r2SCAN run on orthorhombic In4GaP5 in Imm2, no. 44 finished: theoretical band gap = 1.15 eV [expt.: Ga0.2In0.8P (alloy, F-43m): band gap = 1.54 eV (single crystal, 300 K, direct, absorption)]
PBE0@PBE run on trigonal WMo2S6 in P3m1, no. 156, +2% uniaxial strain along [11-20], other dimensions held finished: theoretical minimum direct band gap = 2.667 eV
r2SCAN run on cubic SrTiO3 in Pm-3m, +2% uniaxial strain along [001] finished: theoretical band gap = 2.19 eV [expt.: unstrained SrTiO3 (Pm-3m): band gap = 3.2 eV (298 K)]
PBE run on trigonal NaLiTi4O6 in P-3m1, no. 164 finished: formation enthalpy = -2.49 eV/atom